vdW-DF3-opt2 gives a neutral Mo monovacancy in Chevrel-phase Mo6BiSe8 (30-atom simulation cell, with respect to the elemental phases) (remark: doubtful: it includes the strain energy of another functional's geometry) a defect formation enthalpy ΔHf of 2.11 eV. r2SCAN meta-GGA gives Ba7GaBi2O2 [I4/mmm, #139] a calculated band gap of 0.00 eV. DFT-LDA predicts that a (11-20)-oriented surface of ordered In0.5Al0.5Te [R3m, #160] (10.1 Å slab) (remark: doubtful: it includes the strain energy of another functional's geometry) has a surface energy of 0.34 J m⁻². r²SCAN+SOC gives substitutional Co on the Ni site in HfNbNiSi2 [C2/m, #12] (1-in-6 replacement) a density of states within about 0.4 eV of the Fermi energy of 0.510 states/eV per atom. optB88-vdW gives a neutral Ca monovacancy in CaAuZn3 [C2/c, #15] (periodic cell with 30 atoms) a density of states within about 0.4 eV of the Fermi energy of 0.415 states/eV per atom. GGA-PBEsol predicts that a (10-11)-oriented surface of LaY4Al2 [R-3m, #166] (13.5 Å slab) has a surface energy of 1.09 J m⁻². HSE06 hybrid DFT predicts that a (100)-oriented surface of RuWO5 [Pmma, #51] (3.8 Å slab) (remark: doubtful: it includes the strain energy of another functional's geometry) has a surface energy of 0.68 J m⁻². HSE06+D3(BJ) gives substitutional Lu on the Te site in beta-GaTe (25% Lu doping) a calculated HOMO-LUMO energy gap ΔEHL of 0.000 eV.